DFT results

crystal; system; method; remark; result
bare (010)-oriented β-Ga2O3 surface; "O atom (bonded to H and C; donating an H bond to O) of intact adsorbed HCOOH, θ = 0.73 nm⁻²"; HSE06 ΔSCF on r²SCAN+rVV10 geometries; "its lab check passed, but had no case like this; the surface is metastable, as it has a lower form; at best metastable, as a reacted form is lower; a bond of the surface opens"; "O 1s BE (vs. E_vac of the adsorbate-free surface, one-point calibration to experiment) 537.77 eV; O 1s chemical shift referenced to the substrate's own O 1s line 1.48 eV"
reactant complex of the gas-phase protolysis Rh(MeCp)(chd) + HCOOH → Rh(HCOO)(chd) + MeCpH; "singlet; MeCpH: 1-methylcyclopentadiene, chd: 1,3-cyclohexadiene"; PW6B95-D3(BJ)//ωB97X-D3(BJ); not checked against measurements; ΔH(298 K) relative to separated reactants -27.4 kJ mol⁻¹